amorphous SiO2 with one OH group to six Si (modelled as Si36O75H6), one H2O molecule, at one cell's bottleneck, in a ring of 7 Si and 7 O atoms, centred 2.04 Å from the nearest atom of the undisturbed glass, closest contact H to O 1.97 Å, at the transition state
functional: r2SCAN+rVV10
remark: the glass is a bond-switching model
harmonic wavenumber of the guest with the glass held still (7th highest mode): 290 cm-1
harmonic wavenumber of the guest with the glass held still (8th highest mode): 180 cm-1

the gas-phase dissociative ionization e⁻ + HfI3 → HfI2⁺ + I + 2 e⁻
functional: CCSD(T)//ωB97X-D3(BJ)
remark: not checked against measurements; includes a large, rough spin-orbit shift
thermochemical threshold energy at 0 K: 10.90 eV

a single Rh adatom on α-cristobalite SiO2(101) with 4.9 single silanols per nm², unreacted with the surface
functional: HSE06+D3(BJ)//r2SCAN+rVV10
remark: the same calculation in r2SCAN+rVV10 missed its lab check; may include a change of the surface itself
binding energy against the free atom (positive if bound): 0.99 eV

low-density amorphous InGaZnO4 (5.53 g/cm³), In atom (bonded to 5 O; 2.62 Å from the defect) at interstitial H (charge +1; as a hydroxyl; nearest metals In at 2.6 Å, In at 2.6 Å, Ga at 2.8 Å, Zn at 3.1 Å and In at 3.1 Å)
functional: DFT (r2SCAN)
remark: not checked against measurements; a learned potential made the glass; includes a lasting rearrangement of the glass; without the cell's charged background, about 0.2 eV higher per unit of positive charge; with the core hole its sign may differ
initial-state In 1s binding-energy shift (relative to its element's mean in the defect-free film): 0.37 eV
initial-state In 1s binding-energy shift (relative to the same atom without the defect): 0.02 eV

LiTi3S6 (P-3m1), r2SCAN structure
functional: DFT (PBEsol)
remark: without dispersion, so weakly bound layers or chains may lie too far apart
ballistic conductance per area (across the (0001) plane): 0.0535 ×10¹⁵ S/m²
ballistic conductance per area (across the (10-10) plane): 0.313 ×10¹⁵ S/m²
ballistic conductance per area (across the (11-20) plane): 0.316 ×10¹⁵ S/m²
ballistic conductance per area (across the (10-11) plane): 0.308 ×10¹⁵ S/m²

B4Ti3 (Immm)
functional: RPBE//rev-vdW-DF2
remark: not checked against measurements
harmonic enthalpy of formation at 298 K: -0.925 eV/atom

the reaction cyclo[C(C)CHCHCHCH]* + O* → cyclo[C(C)CCHCHCH]* + OH* on Ir(211)
functional: RPBE//rev-vdW-DF2
remark: the barrier may be too low, as DFT didn't follow the whole path
activation barrier from the separately adsorbed reactants: 1.63 eV

clean (111) surface of copper, reaction Hf(MeCp)2Me(OMe) → Hf(MeCp)2(OMe)* + Me* (Hf(MeCp)2Me(OMe) = methoxo(methyl)bis(methylcyclopentadienyl)hafnium) at a full inhibitor layer of butanethiol (bound by BuSH → C4H9S* + ½ H2; 6.1 per nm²), 1.48 nm² supercell, gas pressure 10 Pa
functional: transition-state theory on r2SCAN+rVV10
remark: not checked against measurements; a surface atom is drawn up, over an unknown barrier; from a constrained structure, not a true saddle; with estimated vibrations
log10 of the prefactor of the reaction from the adsorbed state in s⁻¹ (250 °C): 11.6
log10 of the rate constant of the reaction from the adsorbed state in s⁻¹ (250 °C): -19.6